Simulation summary

[SevenNet-l3i5 (machine-learned potential)] UPS in No. 129, neutral sulfur vacancy defect (Vac_S), relative to the pure elements, supercell of 24 atoms: formation energy E_f = 4.06 eV